crystal  system  theory  remark  result
gas-phase DEA reaction e⁻ + YO → Y + O⁻  -  r2SCAN-D4//ωB97X-D3(BJ)  not checked against measurements; an atom's spin-orbit lowering may be too small  thermochemical reaction threshold ΔE(0 K) 5.88 eV
isolated slab with 16 metal-atom layers built from bulk P21/c Hf0.5Zr0.5O2 in the (011) orientation  Hf and Zr in alternate planes, bare  r2SCAN+rVV10  not checked against measurements  tensile surface stress along the 5.11 Å in-plane lattice vector (compression negative) -1.51 N/m; surface stress f⊥ (perpendicular to the 5.11 Å cell edge, positive for tension) 2.06 N/m; magnitude of the surface stress fxy (x along the 5.11 Å cell edge) 0.23 N/m
gas-phase dissociative ionization e⁻ + WO2(OMe) → WO(OMe) + O⁺ + 2 e⁻  -  PBE0-D3(BJ)//ωB97X-D3(BJ)  not checked against measurements  thermochemical reaction threshold ΔE(0 K) 20.89 eV
aqueous [Bi(NH3)2(H2O)6]³⁺  dodecahedral, singlet  ωB97M-V/SMD//B3LYP-D4 with no outer waters  -  HOMO energy level (E_HOMO) -10.660 eV; lowest unoccupied MO energy (orbital may be spatially diffuse) 0.398 eV; continuum solvation free energy ΔG_solv -1781.7 kJ/mol; total dipole moment (COM origin) 6.00 D
a 2-atom Mo cluster on α-cristobalite SiO2(101) with 4.9 Cl per nm²  unreacted with the surface  DFT-PBEsol  the same calculation in r2SCAN+rVV10 missed its lab check; rests on an intact structure that is metastable against reacting with the surface  energy of the heaped or upright form less the flat-lying form 0.01 eV
amorphous InGaZnO4  Ga atom (bonded to 4 O at 1.81 to 1.91 Å), defect-free, quenched sample 1  LAK on r2SCAN geometries  such values missed their lab check; a learned potential made the glass  ⁷¹Ga quadrupole coupling constant (C_Q) 12.9 MHz
gas-phase reaction RuCp2 + Si(NH2)4 → Ru(NH2)Cp + Si(NH2)3(cyclo[CHCHCHCHCH])  second reactant: a molecular model of an amino group; surface modeled: silicon nitride  PBE0-D3(BJ)//ωB97X-D3(BJ)  not checked against measurements  reaction enthalpy ΔHr (298 K) 340.3 kJ/mol
amorphous In-Ga-Zn oxide (In:Ga:Zn = 4:2:3)  O atom (neighbours Ga at 1.87 Å (which has 4 O), Zn at 2.04 Å (4 O), In at 2.19 Å (6 O), In at 2.23 Å (6 O); 2.38 Å from the defect) at interstitial H (charge -1; as H on metal; nearest metals In at 1.8 Å, Zn at 1.8 Å, Ga at 2.8 Å, In at 2.9 Å and Zn at 3.0 Å)  DFT-r2SCAN  not checked against measurements; a learned potential made the glass; usually not the lowest form at this charge; without the cell's charged background, about 0.2 eV higher per unit of positive charge; with the core hole its sign may differ  initial-state O 1s binding energy relative to the average for oxygen in the defect-free film 0.23 eV; ΔEB(O 1s, initial state) with respect to the same site in the defect-free cell -0.61 eV